corundum-type Mg$_{4}$Ta$_{2}$O$_{9}$ by r2SCAN → Fröhlich effective mass for holes 3.7 m₀, Frohlich mass (electron) 1.4 m₀
YBiV$_{2}$O$_{8}$ (I$\bar{4}$m2) by r2SCAN → maximum phonon frequency 949 cm-1, frequency of the uppermost LO branch as q → 0 947 cm-1, phonon band centre 366 cm-1, Θ$_{D}$ from the first moment of the phonon DOS 702 K, maximum phonon gap 260 cm-1, ZPE 68.1 meV/atom